N on O's site next to interstitial H in alpha-quartz SiO2 (P3221) (charge +1, spin 1/2, about C1 symmetry, nucleus: O with 2 Si at 1.58 to 1.62 Å, 2.77 Å from the atom with the most spin) was studied in r²SCAN on HSE06 geometries, where its quadrupole coupling eQVzz/h of ¹⁷O equals -5.21 MHz and its net spin on the atom (in its Voronoi cell) equals 0.026 electrons.
Within r²SCAN-D4//ωB97X-D3(BJ), electron-impact ion-pair formation from gas-phase (CF3)2CHOH giving CF3CH(CF2)OH⁺ and F⁻ (parent molecule: hexafluoroisopropanol) (remark: not checked against measurements) is found to have a thermochemical threshold energy at 0 K of 10.23 eV.
Within HSE06 on r²SCAN geometries, a Ga atom (neighbours O at 1.81, 1.83, 1.85 and 1.88 Å; nearest metal In at 3.20 Å; 3.94 Å from the defect) at an O vacancy (charge +2; the missing O was bonded to 3 In and 1 Ga; nearest metals Ga at 2.1 Å, In at 2.4 Å, In at 2.6 Å, Ga at 3.2 Å and In at 3.3 Å) in amorphous In-Ga oxide (In:Ga = 2:1) (remark: such values missed their lab check; a learned potential made the glass) is found to have a quadrupole coupling C_Q of ⁷¹Ga of -11.5 MHz and a field-gradient asymmetry η of 0.50.
The reaction In (adatom) + Al (top layer) → In (top layer) + Al (adatom) (incorporation of an adatom) on clean (110) surface of AlAs (1.36 nm² cell) was studied in r²SCAN+rVV10, where its Bader charge of the In atom (as an adatom) equals 0.28 e and its Bader charge of the In atom (in the top layer) equals 0.78 e.
An In atom (neighbours O at 2.13, 2.16, 2.17, 2.17 and 2.64 Å; H at 1.80 Å; nearest metal In at 3.22 Å; 1.8 Å from the defect) at interstitial H (charge -1; as H on metal; nearest metals In at 1.8 Å, In at 1.8 Å, In at 3.2 Å, In at 3.3 Å and In at 3.5 Å) in amorphous mixed oxide of indium, gallium and zinc in the atomic proportions 10:1:1 was studied in HSE06 ΔSCF on r²SCAN geometries (remark: not checked against measurements; a learned potential made the glass; usually not the lowest form at this charge; includes a lasting rearrangement of the glass; without the cell's charged background, about 0.2 eV higher per unit of positive charge), where its core-level In 3d binding-energy shift (relative to its element's mean in the defect-free film) equals 0.00 eV.
OBO(ads) on Ru(10-15) was studied in RPBE//rev-vdW-DF2 (remark: the same calculation in rev-vdW-DF2 missed its lab check), where its formation energy (against H2O(g), BH3(g) and H2(g)) equals -2.65 eV.
SiMe3Cl adsorbed on aminated monoclinic HfO2(001), with 3.8 bridging NH2 and 3.8 bridging OH per nm² (coverage 0.95 per nm², intact) was studied in ωB97M-V//r²SCAN+rVV10 (remark: not checked against measurements; the surface is metastable, as it has a lower form; at best metastable, as a reacted form is lower in r2SCAN+rVV10), where its adsorption energy (negative if bound) equals -0.59 eV.
Within rev-vdW-DF2, Ir(C2H4)F5(ads) on Ir(111) (remark: this method missed its lab check) is found to have a formation energy (against Ir(s), CH4(g), HF(g) and H2(g)) of 3.91 eV.
Within LDA, (Nd, Ta) co-doped anatase TiO2 (1 Nd_Ti + 1 Ta_Ti in 8 f.u.) (lowest arrangement found, stress-free, space group P1, the ideal anatase cell's axes a ≤ b) (remark: not checked against measurements; the cell is polar, so this may be a frozen ferroelectric's response; includes local shifts around the defects) is found to have an ionic polarization from formal charges of 7.2 μC/cm².
Within transition-state theory on ωB97M-V//r²SCAN+rVV10, bis(ethylcyclopentadienyl)ruthenium adsorbed on a full inhibitor layer of 2,2,6,6-tetramethyl-3,5-heptanedione (enol) (bound by Hthd + NH2* → C11H19O2* + NH3; 1.7 per nm²), less one molecule per cell, on a-Si3N4 with 4.3 NH2/nm² and 4.3 NH/nm² (1.16 nm² cell) (remark: not checked against measurements; crowded by its periodic images; one patch of a glass that a learned potential made; the reference layer relaxed to a lower form; the slab has a lower form; with estimated vibrations) is found to have a Arrhenius activation energy of molecular desorption (250 °C) of 1.10 eV, a log10 of the rate constant of molecular desorption in s⁻¹ (150 °C) of 5.1, a log10 of the rate constant of molecular desorption in s⁻¹ (250 °C) of 7.7 and a log10 of the rate constant of molecular desorption in s⁻¹ (350 °C) of 9.3.
rhombohedral Ca2Pd3Ge (R-3m, rhombohedral) (r2SCAN structure) was studied in HSE06, where its product ρλ of resistivity and mean free path (constant mean free path, along a) equals 34.6 ×10⁻¹⁶ Ω m², its product ρλ of resistivity and mean free path (constant mean free path, along c) equals 17.9 ×10⁻¹⁶ Ω m² and its product ρλ of resistivity and mean free path (constant mean free path, from the conductivity's mean over directions) equals 26.4 ×10⁻¹⁶ Ω m².
Within HISS, oxygen vacancy near the a-HfO2/a-InGa3Zn2O8 interface (5.0 Å into the amorphous InGa3Zn2O8 from interface 2, at a site bonded to 2 Ga + 1 In) (remark: one site in one model; shallow levels aren't counted; a nearby site is lower; a lower state of another sort isn't counted; includes a wider rearrangement of the stack; a lower structure may be missing) is found to have a stable charge across the gap of amorphous InGa3Zn2O8 of 2 e.